InGa2Sb3 in P3m1, neutral Ga vacancy (site 2 of 2), 24-atom cell, from the pure elements; PBE+D3 (remark: doubtful); defect formation enthalpy ΔHf: 2.06 eV
InSbSe3, neutral antimony on the indium site (Sb(In)) in a sheet, 20-atom host supercell, chemical potentials taken from the elemental phases; DFT-PBEsol; defect formation enthalpy ΔHf: 0.41 eV
ZrN in P63/mmc, neutral hydrogen interstitial defect (H(i)), 36-atom supercell, Zr-rich conditions; DFT (LDA) (remark: doubtful: it includes the strain energy of another functional's geometry); defect formation enthalpy ΔHf: 0.17 eV
Al5InN6 in R3, neutral aluminum-site vacancy (V(Al)) (site 2 of 3), 24-atom host supercell, chemical potentials taken from the elemental phases; DFT-r2SCAN; defect formation enthalpy ΔHf: 9.58 eV
Cr3Si-type AlNb3, neutral aluminum-site vacancy (V(Al)), 32-atom supercell, Al-rich conditions; PET-OMat-S (machine-learned potential); defect formation enthalpy ΔHf: 3.58 eV
Fe12Pt3Pd in I4/mmm, neutral Pt vacancy (site 2 of 2), 32-atom cell, from the pure elements; DFT-PBEsol; defect formation enthalpy ΔHf: 3.13 eV
FeB-type TiSi, neutral oxygen interstitial defect (O(i)), 32-atom supercell, Si-rich conditions; DFT (LDA) (remark: doubtful: it includes the strain energy of another functional's geometry); defect formation enthalpy ΔHf: -2.01 eV
SnGeSi14 in P-42m, neutral Ge interstitial, 32-atom cell, from the pure elements; PET-OMat-S (machine-learned potential); defect formation enthalpy ΔHf: 3.29 eV
ZnCdS2 in P-4m2, neutral cadmium on the zinc site (Cd(Zn)), 32-atom host supercell, chemical potentials taken from the elemental phases; DFT-r2SCAN; defect formation enthalpy ΔHf: 0.37 eV
MoNbSe3Te in P3m1, neutral molybdenum on the selenium site (Mo(Se)) (site 2 of 3), 24-atom supercell, +0.8% in-plane biaxial strain, (0001)-oriented in the ordered crystal's frame, pure-element reservoirs; r²SCAN+rVV10 (remark: doubtful: it includes the strain energy of another functional's geometry); defect formation enthalpy ΔHf: 3.76 eV
BaGa4Se7 in Pc, neutral Ga vacancy (site 1 of 4), 24-atom cell, from the pure elements; MACE-MPA-0 (machine-learned potential); defect formation enthalpy ΔHf: 2.57 eV
Ge-III, neutral single vacancy (V(Ge)) (site 1 of 2), 24-atom host supercell, chemical potentials taken from the elemental phases; Tersoff (force field); defect formation enthalpy ΔHf: 1.47 eV
AgH in P3m1, neutral silver-site vacancy (V(Ag)), 36-atom supercell, H-rich conditions; PET-OMat-S (machine-learned potential); defect formation enthalpy ΔHf: 0.67 eV
Si4GeC3 in P-43m, neutral Si-on-C antisite, 32-atom cell, from the pure elements; DFT-PBE; defect formation enthalpy ΔHf: 0.58 eV
Ge5Sn in P3m1, neutral germanium-site vacancy (V(Ge)) (site 3 of 5), 24-atom supercell, Sn-rich conditions; MACE-MPA-0 (machine-learned potential); defect formation enthalpy ΔHf: 1.71 eV
Al12WNbTa2 in Pmmm, neutral aluminum-site vacancy (V(Al)) (site 6 of 6), 32-atom host supercell, chemical potentials taken from the elemental phases; DFT-r2SCAN (remark: doubtful: it includes the strain energy of another functional's geometry); defect formation enthalpy ΔHf: 2.14 eV
hexagonal CdTe, neutral copper interstitial defect (Cu(i)), 36-atom supercell, Te-rich conditions; DFT-PBEsol (remark: doubtful); defect formation enthalpy ΔHf: 1.72 eV
InBPAs in P3m1, neutral arsenic on the phosphorus site (As(P)), 36-atom host supercell, chemical potentials taken from the elemental phases; DFT-PBE (remark: doubtful: it includes the strain energy of another functional's geometry); defect formation enthalpy ΔHf: 0.67 eV
TaZr3C4 in R-3m, neutral zirconium-site vacancy (V(Zr)) (site 2 of 2), 32-atom host supercell, chemical potentials taken from the elemental phases; DFT-r2SCAN; defect formation enthalpy ΔHf: 9.11 eV
CaCsH3 in R-3m, neutral calcium-site vacancy (V(Ca)), 45-atom supercell, -1% in-plane biaxial strain, (111)-oriented in the ordered crystal's frame, pure-element reservoirs; MACE-MPA-0 (machine-learned potential); defect formation enthalpy ΔHf: 5.37 eV
Ag3As in P63/mmc, neutral As interstitial, 24-atom cell, Ag-rich; DFT-PBE; defect formation enthalpy ΔHf: 1.28 eV
ReTa in Cmmm, neutral rhenium-site vacancy (V(Re)), 32-atom supercell, Re-rich conditions; DFT-PBE (remark: doubtful: it includes the strain energy of another functional's geometry); defect formation enthalpy ΔHf: 2.64 eV
CrTiCN in R3m, neutral carbon-site vacancy (V(C)), 28-atom host supercell, chemical potentials taken from the elemental phases; DFT-r2SCAN (remark: not the ground state; doubtful: it includes the strain energy of another functional's geometry); defect formation enthalpy ΔHf: 0.91 eV
Al2SeS in P-6m2, neutral sulfur-site vacancy (V(S)), 32-atom host supercell, chemical potentials taken from the elemental phases; DFT (LDA) (remark: doubtful: it includes the strain energy of another functional's geometry); defect formation enthalpy ΔHf: 3.97 eV
Sc4InN5 in C2/m, neutral O interstitial, 30-atom cell, from the pure elements; SevenNet-l3i5 (machine-learned potential); defect formation enthalpy ΔHf: 0.91 eV
sillimanite (Al2SiO5), neutral oxygen-site vacancy (V(O)) (next to 1 Si), 32-atom host supercell, chemical potentials taken from the elemental phases; DFT-PBEsol; defect formation enthalpy ΔHf: 6.26 eV
AlGa2N3 in Cm, neutral nitrogen-site vacancy (V(N)) (site 3 of 6), 36-atom host supercell, chemical potentials taken from the elemental phases; MACE-MPA-0 (machine-learned potential); defect formation enthalpy ΔHf: 3.40 eV
Ga2Sc2SiO8 in C2/m, neutral lithium interstitial defect (Li(i)), 39-atom host supercell, chemical potentials taken from the elemental phases; optB86b-vdW (remark: doubtful: it includes the strain energy of another functional's geometry); defect formation enthalpy ΔHf: -0.26 eV
Al2AsSb in P-4m2, neutral antimony on the arsenic site (Sb(As)), 32-atom host supercell, chemical potentials taken from the elemental phases; PET-OMat-S (machine-learned potential); defect formation enthalpy ΔHf: 0.65 eV
GeSi3O8 in Cmmm, neutral silicon-site vacancy (V(Si)) (site 1 of 2), 24-atom host supercell, chemical potentials taken from the elemental phases; DFT-PBE; defect formation enthalpy ΔHf: 13.45 eV
isoferroplatinum (FePt3), neutral iron-site vacancy (V(Fe)), 32-atom supercell, Fe-rich conditions; SevenNet-0 (machine-learned potential); defect formation enthalpy ΔHf: 1.24 eV
TiP-type ZrAs in P63/mmc, neutral arsenic on the zirconium site (As(Zr)), 32-atom supercell, Zr-rich conditions; DFT-r2SCAN (remark: doubtful: it includes the strain energy of another functional's geometry); defect formation enthalpy ΔHf: 6.47 eV